cyclo[CCHCHCHCH] adsorbed on Si-terminated NiSi2(111) precovered with 7.8 O per nm², lateral cell area: 1.15 nm²
functional: rev-vdW-DF2
remark: the surface itself rearranges; the layer rearranges into a lower form than its reference; an adsorbed state may be short-lived; the layer has a lower arrangement that the search missed; the search may have missed a lower arrangement of the layer; may include a further rebuilding of the surface
d(C_ads–Si_surf), shortest: 1.90 Å
d(C_ads–Ni_surf), shortest: 2.09 Å
maximum C–C bond distance in the adsorbate: 1.54 Å
maximum C–H bond distance in the adsorbate: 1.11 Å